pseudomorphic Zn on W(100)
functional: rev-vdW-DF2
remark: the same calculation in r2SCAN+rVV10 missed its lab check on wetting
layer 1 addition energy per atom, relative to the equilibrium bulk metal (negative: wets): -1.31 eV
differential formation energy per atom of monolayer 2 (reference: unstrained bulk metal): 0.06 eV
differential formation energy per atom of monolayer 3 (reference: unstrained bulk metal): 0.10 eV
Δγ for the first monolayer, bulk-metal reference: -2.09 J/m2
monolayer binding energy per adatom, relative to atoms in vacuum, for the first ML (> 0 if bound): 2.42 eV
burial energy per atom of the first monolayer, below the substrate's top layer: 2.39 eV

the gas-phase oxidative addition Ni(CO)3 + Si2H6 → Ni(SiH3)2(CO)3
functional: CCSD(T)//ωB97X-D3(BJ)
remark: the same calculation in ωB97M-V missed its lab check on activation energies; its basis overbinds saddles with such heavy atoms, so the barrier is probably too low
enthalpic barrier at 298 K from infinitely separated reactants along the singlet reaction path: 1.6 kJ mol⁻¹

beta-Ga2O3, (H_i + Fe_Ga) complex, charge +1, at a 6-fold site of Ga, Cs symmetry, local vibrational mode: the highest of 3, mainly a stretch of O-H
functional: r2SCAN
remark: rough, as the stretch pulls hard on its neighbours
harm. freq.: 2113 1/cm
harmonic vibrational frequency of the deuterated defect (H → D): 1560 1/cm
harmonic vibrational frequency with ¹⁸O substituted for ¹⁶O at an O site 1.06 Å from the defect H atom: 2104 1/cm

one lead atom on a free-standing, defect-free graphene sheet
functional: RPBE on r2SCAN+rVV10 geometries
remark: the same calculation in r2SCAN+rVV10 missed its lab check
binding energy at the most stable site, relative to the free atom (positive = bound): -0.03 eV
penetration transition-state energy vs. free atom: 12.51 eV